DFT results

interstitial O2 molecule in 1:4:1 amorphous In-Ga-Zn oxide (ratio In:Ga:Zn), void-adjacent site where it sits as triplet O2 in charge state 0, neither O bonded to a metal / HISS (remark: a learned potential made the glass; not checked against measurements, and a related check on crystals missed; one site in one model) / transition level (0/2-) below E_c 1.22 eV / acceptor level (0/-) below E_c 1.46 eV / double acceptor level (-/2-) below E_c 0.98 eV
loss of H⁺ and H2O from [Al(OH)(H2O)5]²⁺ to give [Al(OH)2(H2O)3]⁺ in aqueous solution / r2SCAN-D4/SMD//B3LYP-D4 with 12 explicit outer waters (remark: the same calculation in ωB97M-V/SMD missed its lab check; the method's mean absolute error on like measurements is 2.6 log units) / pKa value at 25 °C 5.8
unsupported (010) nanosheet comprising 6 cationic layers of orthorhombic Pca21-ZrO2, clean (1×2) slab, [001] polar axis / r2SCAN+rVV10 (remark: not checked against measurements) / average nearest-neighbour bond length in cation plane 1 starting from the higher-vacuum-level face 2.063 angstrom / average nearest-neighbour bond length in cation plane 2 starting from the higher-vacuum-level face 2.154 angstrom / average nearest-neighbour bond length in cation plane 3 starting from the higher-vacuum-level face 2.165 angstrom / average nearest-neighbour bond length in cation plane 4 starting from the higher-vacuum-level face 2.146 angstrom / average nearest-neighbour bond length in cation plane 5 starting from the higher-vacuum-level face 2.143 angstrom / average nearest-neighbour bond length in cation plane 6 starting from the higher-vacuum-level face 2.088 angstrom
SiO2 on Si(110), mean line of the regular Si atoms inside the amorphous SiO2 in a stack / PBEsol ΔSCF on HSE06 geometries (remark: one small model of the interface; the frozen core made Si's shifts 12% too large in test molecules; includes this model's interface dipole) / Si 2p core-level shift with respect to the mean binding energy in the silicon interior 3.65 eV
gas-phase reaction SiH3Et → SiH4 + C2H4 / r2SCAN-D4//PBE0-D3(BJ) (remark: not checked against measurements) / ΔH^‡(298 K), single step 311.8 kJ mol⁻¹
Si(100)-2×1 with each dimer capped by one NH2 and one H and all NH2 aligned along one side of the row, etch step (*Si)2(*SiH)Si(NH2) + HF(g) + HF(g) → (*Si)2SiF(NH2) + *SiH2 + HF(g) (HF breaking the Si-Si dimer bond, with a second HF as the proton's relay), lateral cell size: 1.18 nm² / r2SCAN+rVV10 / Si–F distance of the newly created bond at the product geometry 1.62 angstrom / Si–H distance of the newly created bond at the product geometry 1.48 angstrom
CoCp2 adsorbed on amorphous InGaZnO4 with 6.9 OH per nm², not dissociated, surface concentration 0.86E14 cm-2 / rev-vdW-DF2//r2SCAN+rVV10 (remark: not checked against measurements; the gap nearly closes, so it's sensitive to the cell and method; one small patch, and a learned potential made the glass; the surface is metastable, as it has a lower form) / energy of adsorption, negative when adsorption is favorable -1.07 eV
Al7Ca3Cu2 (R-3m) / r2SCAN / a (hexagonal axes) 5.556 angstrom / c-axis length of the hexagonal unit cell 25.660 angstrom
uncovered Co(0001) surface, reaction MoCl5 → MoCl4* + Cl* (dissociative adsorption), 0.84 nm² simulation cell / r2SCAN+rVV10 (remark: not checked against measurements) / product energy referenced to the separated reactants -4.97 eV / ΔE_rxn from the separated reactants to the product, at the most favourable site found -5.34 eV
a-SiO2 with a surface OH coverage of 4.1 per nm², reaction O-H* + MoO2Cl2 → O-MoO2Cl* + HCl at a full inhibitor layer of 2,2,6,6-tetramethyl-3,5-heptanedione (enol) (bound by Hthd + OH* → C11H19O2* + H2O; 1.4 per nm²), less one molecule per cell,, 10 Pa gas pressure, 1.45 nm² cell / transition-state theory on ωB97M-V//r2SCAN+rVV10 (remark: not checked against measurements; one patch of a glass that a learned potential made; the slab has a lower form; with estimated vibrations) / log10(r_net / s⁻¹) per site at 250 °C, competing reactions neglected 2.5 / log10(r_net / s⁻¹) per site at 400 °C, competing reactions neglected 1.8 / log10(r_net / s⁻¹) per site at 550 °C, competing reactions neglected 1.3
one Ne atom on free-standing monolayer 1T-HfS2 with one S vacancy in the upper face, in its physisorption well on the way out below / HSE06-D3(BJ) on r2SCAN+rVV10 geometries / theoretical Γ-point energy gap E_g in a supercell with 47 sheet atoms 0.36 eV
the second intermediate in the aqueous cleavage of the Ge-O bond of Ge(OH)3-OSiH3 (a cluster model of SiGe's oxide) by HF2⁻ with NH4⁺, 3 further explicit waters, etchant at 1 mol/L, its parts already together, associative path; at this point: adduct / ωB97M-V/SMD//B3LYP-D4 / Wiberg bond order between the central Ge and the leaving O 0.32 / IAO charge on the central Ge atom 1.77 e / IAO partial charge of the leaving oxygen atom -0.84 e / Wiberg bond order of the new Ge–F bond 0.52
bare Ru(0001) slab, reaction C3H7O* → C3H6O + H* at a full inhibitor layer of isopropanol (bound by iPrOH → C3H7O* + ½ H2; 3.8 per nm²), 1.57 nm² periodic slab model / RPBE//r2SCAN+rVV10 (remark: r2SCAN+rVV10 missed its lab check on layers' densities and losses; a higher saddle may lie on the way) / activation energy 0.85 eV
amorphous In-Ga-Zn oxide (In:Ga:Zn = 1:3:6), O atom (neighbours Zn at 1.97 Å (which has 4 O), Zn at 2.08 Å (4 O), In at 2.11 Å (5 O)), defect-free, quenched sample 3, 1 eV broadening, energy scale calibrated to ZnO's measured peak / LAK with a full core hole on r2SCAN geometries (remark: such values missed their lab check; a learned potential made the glass) / O K-edge onset energy (σ = 0.25 Mb) 531.05 eV / absorption-weighted mean photon energy ⟨E⟩ at the O K edge from 528 to 548 eV 538.11 eV / O K-edge XAS peak position (1st of 4 peaks) 532.9 eV / O K-edge absorption peak energy (2nd of 4 peaks) 536.5 eV / O K-edge absorption peak energy (3rd of 4 peaks) 539.7 eV / energy of the 4th of 4 peaks in the oxygen K-edge X-ray absorption spectrum 542.4 eV
gas-phase ligand-exchange reaction Ga(CH3)3 + SiH2I2 → Ga(CH3)2I + SiH2ICH3 / ωB97X-D3(BJ) / reaction entropy ΔS_r (298 K, 1 bar) 4.2 J/(mol K) / vibrational zero-point term in Δ_rH 4.6 kJ mol⁻¹
gaseous SeHCl⁺, doublet, cation of: chlorohydridoselenium / ωB97X-D3(BJ) / Se-H internuclear distance 1.482 angstrom / Se-Cl internuclear distance 2.055 angstrom / Cl-Se-H bond angle 96 degrees
the gas-phase ligand exchange Ir(MeCp)(cod) + Al(CH3)3 → Ir(CH3)(cod) + Al(MeCp)(CH3)2, cod: 1,5-cyclooctadiene / transition-state theory with Eckart tunneling on ωB97M-V//ωB97X-D3(BJ) (remark: not checked against measurements; in ωB97M-V at 300 °C it's limited by the products' separation, so only an upper bound; part of the path wasn't followed, so the barrier may be higher) / base-10 logarithm of the limiting high-pressure rate constant k_∞ in cm³ molecule⁻¹ s⁻¹ at 100 °C -34.2 / base-10 logarithm of the limiting high-pressure rate constant k_∞ in cm³ molecule⁻¹ s⁻¹ at 200 °C -28.6 / base-10 logarithm of the limiting high-pressure rate constant k_∞ in cm³ molecule⁻¹ s⁻¹ at 300 °C -25.0 / base-10 logarithm of the limiting high-pressure rate constant k_∞ in cm³ molecule⁻¹ s⁻¹ at 400 °C -22.5
clean Mo(110) vs. amorphous SiO2 with 4.1 OH/nm², initial uptake of tricarbonyl(trimethylenemethane)ruthenium after the inhibitor aniline (100 Pa; a layer with a one-molecule gap in each cell wherever it stays), precursor supplied at 10 Pa / transition-state theory on r2SCAN+rVV10 (no better than guessing on published processes) (remark: this method missed its lab check on sticking probabilities; first steps on ideal surfaces, not a film's selectivity; one patch of a glass that a learned potential made; the limits are for a further step that takes 1 s or no time; the reference surface relaxed to a lower form; the slab has a lower form; this approach missed its lab check on selectivity; uptake on Mo(110) may be too high) / lower limit of log10 of the uptake-rate ratio Mo(110)/SiO2 at 250 °C 7.3 / lower limit of log10 of the uptake-rate ratio Mo(110)/SiO2 at 350 °C 7.0 / upper limit of the common logarithm of the uptake rate on Mo(110) divided by that on SiO2, 250 °C 8.8 / upper limit of the common logarithm of the uptake rate on Mo(110) divided by that on SiO2, 350 °C 10.3
unsupported (101) nanosheet comprising 8 cationic layers of orthorhombic Pca21-HfO2, polar axis along c, 3 O per surface replaced by 2 F each, per 36 Å² cell / r2SCAN+rVV10 (remark: not checked against measurements; includes the effect of the field from its faces' net charge; it may have no barrier to the lower form; only metastable) / slab excess energy over the bulk crystal and isolated HF and H2O at 0 K, divided by the combined area of both faces -0.660 J m⁻² / energy with respect to the bulk monoclinic (P21/c) phase and isolated HF and H2O molecules at 0 K -142.8 meV per cation / ΔE_rxn per O exchanged for 2 F (clean-slab reference, HF consumed, H2O formed, negative if favored) -2.294 eV / relative energy (vs. this slab's lowest-energy structure found) 66 meV per cation
As substituting for Si at the (211) twin boundary in C11b WSi2, one solute atom per 0.85 nm² / PBEsol (remark: not checked against measurements) / Rice-Wang ΔW_sep per solute, no solute migration to a better surface site after cleavage (< 0 embrittling) -0.33 eV
a-TiO2 with a surface OH coverage of 4.1 per nm², reaction Ru(tmm)(CO)3 → Ru(tmm)(CO)2* + CO (Ru(tmm)(CO)3 = tricarbonyl(trimethylenemethane)ruthenium) at a full inhibitor layer of aniline (bound by aniline + OH* → C6H6N* + H2O; 2.7 per nm²), 1.46 nm² periodic slab model / rev-vdW-DF2//r2SCAN+rVV10 (remark: not checked against measurements; one patch of a glass that a learned potential made) / reaction energy before product desorption, relative to the separated reactants 0.72 eV / ΔE_rxn (separated reactants → separated products) 0.72 eV
amorphous Ga2O3 (a-Ga2O3), O atom (neighbours Ga at 1.88 Å (which has 3 O), Ga at 1.92 Å (5 O), Ga at 1.93 Å (5 O); 2.9 Å from the defect) at an O vacancy (charge +1; the missing O was bonded to 3 Ga; nearest metals Ga at 1.8 Å, Ga at 1.9 Å, Ga at 2.2 Å, Ga at 3.4 Å and Ga at 3.5 Å) / LAK on r2SCAN geometries (remark: a learned potential made the glass; this form is never the stable one in HSE06) / s-orbital spin population in the atom's PAW sphere 0.007 electrons / spin-up minus spin-down p occupancy of the atom's PAW sphere 0.071 electrons
solid Al(C17H30N3)(Me)2 (C17H30N3 has SMILES C1CCC(N=C([N-]C2CCCCC2)N2CCCC2)CC1), molecular crystal, space group Pbcn, 4 formula units per primitive cell / rev-vdW-DF2 (remark: this method missed its lab check on differences between like compounds; this functional's sublimation energies depend on the pseudopotentials) / static-lattice sublimation energy 147.4 kJ mol⁻¹ / enthalpy of sublimation at 298 K, estimated as the static sublimation energy minus 2RT 142.4 kJ mol⁻¹ / E(unrelaxed isolated molecule) − E(crystal per molecule) 154.9 kJ mol⁻¹ / molecular relaxation energy (gas-phase minimum minus isolated molecule at its crystal geometry) -7.6 kJ mol⁻¹
hydrogen-passivated (2×1) reconstruction of the silicon (001) surface, outside the reaction site, reaction Si3H8(g) → Si2H5* + SiH3* (dissociative adsorption) at neighbouring atoms of two dimers in one row (bare Ge and bare Ge), 2.36 nm² simulation cell / HSE06-D3(BJ)//r2SCAN+rVV10 (remark: not checked against measurements) / E_ads before reaction (negative = bound) -0.79 eV / product energy referenced to the separated reactants -2.68 eV
first intermediate in the aqueous cleavage of the Si-N bond of Si(NH2)2(OH)-NHSiH3 (a cluster model of silicon nitride) by H2O2 (keeping its O-O bond), 3 further explicit waters, etchant at 1 mol/L, associative path; at this point: adduct / B3LYP-D4/C-PCM / r(Si–N_leaving) 1.733 angstrom
[Sn(C2H3O2)(OH)5]2- (solvent: water), octahedral, singlet, ligand bound by 1 carboxyl O; ligand, in any protonation state: acetate / B3LYP-D4/C-PCM with no outer waters / O-H bond distance (most positive H) 0.969 angstrom / ZPE 299.3 kJ mol⁻¹ / number of atoms directly bonded to the tin atom 6
the gas-phase dissociative electron attachment e⁻ + Bi(OH)2 → Bi(OH) + OH⁻ / CCSD(T)//ωB97X-D3(BJ) (remark: not checked against measurements) / thermodynamic threshold energy at 0 K 0.93 eV
amorphous In-Zn mixed oxide with a molar In-to-Zn ratio of 1:1, In atom (bonded to 5 O; 3.82 Å from the defect) at an O vacancy (charge 0; the missing O was bonded to 2 In and 3 Zn; nearest metals Zn at 1.7 Å, In at 2.0 Å, Zn at 2.2 Å, Zn at 2.6 Å and In at 2.6 Å) / LAK on r2SCAN geometries (remark: such values missed their lab check, which had only other elements; a learned potential made the glass) / ¹¹⁵In quadrupolar coupling constant C_Q 237 MHz
bare Pt(111) slab, reaction Ru(tmm)(CO)3 → Ru(tmm)(CO)2* + CO* (Ru(tmm)(CO)3 = tricarbonyl(trimethylenemethane)ruthenium), 1.07 nm² periodic slab model / rev-vdW-DF2//r2SCAN+rVV10 (remark: r2SCAN+rVV10 missed its lab check on barriers; its electronic state is in doubt) / apparent barrier (transition state vs. separated reactants) -2.99 eV
amorphous SiO2 on single-layer MoS2, O atom (bonded to 2 Si at 1.63 to 1.64 Å with an angle of 118°; 1.8 Å into the amorphous SiO2 from the interface) in a stack / PBEsol ΔSCF on HSE06+D3(BJ) geometries (remark: atoms' shifts narrowly missed their lab check; one small model of the interface) / oxygen 1s binding energy minus its average over the interior of the amorphous SiO2 layer -0.30 eV / initial-state O 1s core-level shift with respect to the average line position inside the a-SiO2 -0.03 eV / final-state contribution to the O 1s core-level shift relative to the mean line inside the amorphous SiO2 -0.27 eV
bare W(110), reaction SiMe2(NMe2)2 → C6H17N2Si* + H* (by C-H scission; SiMe2(NMe2)2 = bis(dimethylamino)dimethylsilane), 1.13 nm² cell / r2SCAN+rVV10 (remark: not checked against measurements) / reaction energy before product desorption, relative to the separated reactants -2.44 eV
gas-phase dissociative electron attachment e⁻ + ZrCp(OH)3 → Zr(OH)3 + Cp⁻ / ωB97M-V//ωB97X-D3(BJ) (remark: not checked against measurements) / thermodynamic threshold energy at 0 K 2.17 eV